Simulation summary

At the r2SCAN level, Ag2FeGeS4 in I-4 shows a shear modulus of 18.3 GPa, a Young's modulus of 50.1 GPa, a Poisson ratio of 0.37, a density of 4.58 g/cm³, a hydrostatic bulk modulus of 65.1 GPa and a universal anisotropy index of 0.78.
At the r2SCAN level, AlNi$_{16}$La$_2$ in R3m shows a shear modulus of 71.9 GPa, a Young's modulus of 187 GPa, a Poisson ratio of 0.30, a density of 8.46 g/cm³, a hydrostatic bulk modulus of 154 GPa and a universal anisotropy index of 0.11.